| Crystal | Space group | System | Method | Result |
|---|---|---|---|---|
| ordered WSe₁.₇₅S₀.₂₅ | Cm, no. 8 | - | r2SCAN+D3(BJ) | directional harmonic mean hole mass ⟨1/m_h*⟩⁻¹ 0.800 m_0; energy of mixing ΔE_mix (reference states: WSe₂ and WS₂, both in space group P63/mmc) 2.517 meV per atom |
| FrIBrCl | R3m, no. 160 | neutral Fᵢ defect, 32-atom simulation cell | r²SCAN | calculated largest gap near E_F 1.115 eV; calculated occupied-unoccupied gap 1.115 eV |
| ordered InSbS₁.₅Te₁.₅ | R3m, no. 160 | - | r2SCAN+D3(BJ) | lattice parameter a 4.048 Å; lattice parameter c 57.50 Å |
| Ca3PdIn3Ge2 | P-62m | (10-10) surface, 12.6 Å film | r²SCAN | average distance from each atom to its closest neighbor 2.869 Å; slab thickness d between the centres of the outermost atoms 11.53 Å; min. internuclear distance 2.747 Å |
| Ti₃Nb₃Ge₄ | C2, no. 5 | Ga_Ge defect (site 2 of 3), 1 of 12 replaced | PET-OMAD-S (machine-learned potential) | substitution energy 0.41 eV |
| Sc5BiSe4 | Immm | (001) surface, 9.7 Å film | r²SCAN | workfunction 3.13 eV |
| 1T-HfSe2 | P-3m1 | S substituting for Se, 1 in 18 | SCAN+rVV10 | substitution energy -0.53 eV |
| Re2SeTe3 | P-1 | sheet, 2 layers | BEEF-vdW | effective mass of electrons 1.18 m_0 |